Calculated properties

When MnAlGe (manganese aluminum germanide) (space group #62) is calculated with r²SCAN, the √⟨u_a²⟩ of Ge at 298 K is 0.085 Å, the r.m.s. amplitude of vibration of germanium parallel to the b axis at 298 K is 0.081 Å and the rms displacement of Ge along c at 298 K is 0.084 Å.
We ran r²SCAN on Sr<sub>2</sub>CeO<sub>4</sub> (distrontium cerium oxide) (space group #55) and found that its √⟨u_a²⟩ of O at 298 K is 0.087 Å, its r.m.s. amplitude of vibration of oxygen parallel to the b axis at 298 K is 0.094 Å and its rms displacement of O along c at 298 K is 0.086 Å.
We ran r2SCAN+rVV10 on CsGdCdSe<sub>3</sub> (space group #63) and found that its √⟨u_a²⟩ of Cs at 298 K is 0.143 Å, its r.m.s. amplitude of vibration of cesium parallel to the b axis at 298 K is 0.132 Å, its rms displacement of Cs along c at 298 K is 0.189 Å, its √⟨u_a²⟩ of Gd at 298 K is 0.091 Å, its r.m.s. amplitude of vibration of gadolinium parallel to the b axis at 298 K is 0.126 Å and its rms displacement of Gd along c at 298 K is 0.093 Å.
We ran r²SCAN on monoclinic SrBiO<sub>3</sub> and found that its √⟨u_a²⟩ of Sr at 298 K is 0.096 Å, its r.m.s. amplitude of vibration of strontium parallel to the b axis at 298 K is 0.091 Å, its rms displacement of Sr along c at 298 K is 0.099 Å, its √⟨u_a²⟩ of Bi at 298 K is 0.073 Å, its r.m.s. amplitude of vibration of bismuth parallel to the b axis at 298 K is 0.069 Å and its rms displacement of Bi along c at 298 K is 0.072 Å.
We ran r²SCAN on BaTe3O7 (space group P21/c) and found that its √⟨u_a²⟩ of O at 298 K is 0.131 Å, its r.m.s. amplitude of vibration of oxygen parallel to the b axis at 298 K is 0.121 Å and its rms displacement of O along c at 298 K is 0.126 Å.
When Sr<sub>7</sub>Mn<sub>4</sub>O<sub>15</sub> (space group #14) is calculated with r2SCAN+U, the √⟨u_a²⟩ of Sr at 298 K is 0.073 Å, the r.m.s. amplitude of vibration of strontium parallel to the b axis at 298 K is 0.082 Å, the rms displacement of Sr along c at 298 K is 0.092 Å, the √⟨u_a²⟩ of Mn at 298 K is 0.059 Å, the r.m.s. amplitude of vibration of manganese parallel to the b axis at 298 K is 0.060 Å and the rms displacement of Mn along c at 298 K is 0.058 Å.
We ran r²SCAN on CaAlSiO<sub>4</sub>(OH) (space group #19) and found that its √⟨u_a²⟩ of Ca at 298 K is 0.078 Å, its r.m.s. amplitude of vibration of calcium parallel to the b axis at 298 K is 0.073 Å, its rms displacement of Ca along c at 298 K is 0.062 Å, its √⟨u_a²⟩ of Al at 298 K is 0.057 Å, its r.m.s. amplitude of vibration of aluminum parallel to the b axis at 298 K is 0.068 Å and its rms displacement of Al along c at 298 K is 0.061 Å.
We ran r2SCAN+U+rVV10 on Sr<sub>2</sub>CrO<sub>3</sub>Br (space group #129) and found that its rms displacement of Sr along c at 298 K is 0.083 Å, its rms thermal displacement of Sr atoms normal to the c axis at 298 K is 0.079 Å, its rms displacement of Cr along c at 298 K is 0.077 Å, its rms thermal displacement of Cr atoms normal to the c axis at 298 K is 0.057 Å, its rms displacement of O along c at 298 K is 0.093 Å and its rms thermal displacement of O atoms normal to the c axis at 298 K is 0.086 Å.